HISS predicts that LaRh2Si2N (I4/mmm) (+4.5% equibiaxial strain in (100)) (remark: without LO-TO splitting) has a top optical phonon of 840 cm⁻¹.